| Crystal | Symmetry | Case | Functional | Remark | Result |
|---|---|---|---|---|---|
| orthorhombic SbGaO3 | Pnma, #62 | using the SbInO3 cell parameters | r²SCAN | doubtful | directional harmonic mean hole mass ⟨1/m_h*⟩⁻¹ 1.652 m₀ |
| tetragonal Mn2PdAl3 | P4/mmm, #123 | spin polarization neglected | GGA-PBEsol | - | atomic volume 12.6 A^3/atom |